Computed values

With r2SCAN, we obtain for Ca₂CuIrO₆ (space group #12) a binding energy per atom relative to free atoms (SOC included) of 4.96 eV atom⁻¹.

Calculations on AgCrF5 (space group C2/m) with r2SCAN+U yield an electron effective mass m* of 1.90 mₑ.

With r2SCAN+rVV10, we obtain for KLaMgBr₆ (space group #163) a calculated direct gap E_g^dir of 4.44 eV.

Calculations on Cu₃Ga₂ (space group #12) with r2SCAN yield an interband contribution to ε_2 at 0.5 eV of 58, an interband contribution to ε_2 at 0.75 eV of 39, an interband contribution to ε_2 at 1 eV of 26, an interband contribution to ε_2 at 1.25 eV of 26, an interband contribution to ε_2 at 1.5 eV of 23 and an interband contribution to ε_2 at 2 eV of 16.

Calculations on Cs₂RbBAs₂ (space group #15) with HSE06 yield a calculated E_g of 2.1 eV.

Calculations on GdAg₂Zn₃ (space group #191) with r2SCAN yield an unscreened free-carrier plasma energy ħω_p of 4.94 eV, a lowest unscreened intraband plasma energy over electric-field directions of 4.88 eV, an energy of the lowest plasmon mode of 11.65 eV, a plasmonic quality factor −ε_1/ε_2 at 633 nm of 0.87, a solar absorptance of an opaque sample of 33 % and a VLT (10 nm film) of 41 %.

With r2SCAN, we obtain for Ti₉In₂Ga (space group #123) a real permittivity ε′ at 633 nm of -6.7 and an imaginary dielectric function ε_2(633 nm) of 26.

Calculations on CuAu₇Al₂ (space group #139) with r2SCAN yield an unscreened free-carrier plasma energy ħω_p of 7.46 eV, a plasmonic quality factor −ε_1/ε_2 at 633 nm of 2.6, a solar absorptance of an opaque sample of 17 %, a VLT (10 nm film) of 38 %, a hyperbolic bandwidth of 0.00 eV and an average interband ε₂ between 800 and 2500 nm of 44.

With r2SCAN+rVV10, we obtain for La₃SnO (space group #12) a color coordinate L* of 72, a CIELAB a* of 2, a yellowness (b*) of 2 and a C* of 2.

Calculations on MgPd₂Pt₄ (space group #12) with r2SCAN yield an unscreened free-carrier plasma energy ħω_p of 3.35 eV, a lowest unscreened intraband plasma energy over electric-field directions of 2.94 eV, a plasmonic quality factor −ε_1/ε_2 at 633 nm of 0.72, a solar absorptance of an opaque sample of 27 %, a VLT (10 nm film) of 19 % and a hyperbolic bandwidth of 0.00 eV.

Calculations on Hf₂RuAu (space group #123) with r2SCAN yield a σ_abs/V for a small spherical nanoparticle in water at λ = 400–700 nm of 18 μm²/μm³ and a σ_abs/V for a small spherical nanoparticle in water at λ = 700–1350 nm of 5.6 μm²/μm³.

With r2SCAN+rVV10, we obtain for C₆H₄CuN₆O₂ (space group #11) a mean net atomic charge of Cu from Bader analysis of 1.18 e, a mean net atomic charge of C from Bader analysis of 0.85 e, a mean net atomic charge of O from Bader analysis of -1.23 e, a mean net atomic charge of N from Bader analysis of -0.73 e and a mean net atomic charge of H from Bader analysis of 0.15 e.

Calculations on CaZn₂Ge₂ (space group #12) with r2SCAN yield a number of 3d electrons per zinc atom in filled states of 10, a normalized first moment of the occupied Zn 3d projected density of states about E_F of -8.08 eV, a number of 4s electrons per germanium atom in filled states of 1.6, a normalized first moment of the occupied Ge 4s projected density of states about E_F of -9.23 eV, a number of 4p electrons per germanium atom in filled states of 3.9 and a normalized first moment of the occupied Ge 4p projected density of states about E_F of -3.43 eV.

With r2SCAN+rVV10, we obtain for C₆H₆NNaO₃S (space group #14) a hole eff. mass (b direction) of 2.2 mₑ.

Calculations on 121Sb Mössbauer spectroscopy of CuAgSb (space group #139) with r2SCAN yield an antimony isomer shift referenced to InSb of -0.93 mm/s, a Sb quadrupole coupling constant of 1.72 mm/s, an antimony electric field gradient (V_zz) of -3.91 ×10²¹ V/m² and a η of the EFG at Sb of 0.00.

Calculations on Mn₃AsO₈ (space group #186) with r2SCAN+U yield a number of 3d electrons per manganese atom in filled states of 4.8, a normalized first moment of the occupied Mn 3d projected density of states about E_F of -5.20 eV, a number of 4s electrons per arsenic atom in filled states of 0.7, a normalized first moment of the occupied As 4s projected density of states about E_F of -11.19 eV, a number of 4p electrons per arsenic atom in filled states of 1.1 and a normalized first moment of the occupied As 4p projected density of states about E_F of -7.27 eV.